We ran r²SCAN on rock-salt ZnSe and found that its density of states within about 0.4 eV of the Fermi level is 0.294 states/eV per atom. We ran r²SCAN on WFe3 (Cmcm) and found that its density of states within about 0.4 eV of the Fermi level is 0.631 states/eV per atom, its spin polarisation near the Fermi level is 27.87 % and its largest spin moment on one atom is 2.764 μB. When Rh$_6$IrPt (P4/mmm) (superlattice with 1/1 periodicity) is calculated with PBEsol, the density of states within about 0.4 eV of the Fermi level is 1.336 states/eV per atom. We ran HSE06 on Au$_3$GaSe$_4$ (I$\bar{4}$2m) and found that its density of states within about 0.4 eV of the Fermi level is 0.451 states/eV per atom. When IrSn$_4$ (Ccce) is calculated with TASK, the density of states within about 0.4 eV of the Fermi level is 0.317 states/eV per atom. We ran AM05 on Y$_4$PdAuPb$_2$ (P$\bar{1}$) (superlattice with 2/2 periodicity) and found that its density of states within about 0.4 eV of the Fermi level is 0.691 states/eV per atom. When Ta$_3$Te (Pm$\bar{3}$n) is calculated with HSEsol, the density of states within about 0.4 eV of the Fermi level is 0.398 states/eV per atom. We ran PBEsol on Ca$_2$Ni$_3$CuSi$_2$ (P3m1) and found that its density of states within about 0.4 eV of the Fermi level is 0.504 states/eV per atom, its shear modulus (Hill average) is 44.40 GPa, its Young's modulus (Hill average) is 113.3 GPa, its elastic constant C11 is 215.6 GPa, its elastic constant C12 is 77.97 GPa and its elastic constant C13 is 27.39 GPa. We ran LDA on MnFeNi$_4$Ga$_2$ (P4/mmm) and found that its density of states within about 0.4 eV of the Fermi level is 0.702 states/eV per atom, its spin polarisation near the Fermi level is -42.52 % and its largest spin moment on one atom is 3.395 μB. When Ag2AuSn (P3m1) is calculated with WC, the density of states within about 0.4 eV of the Fermi level is 0.323 states/eV per atom.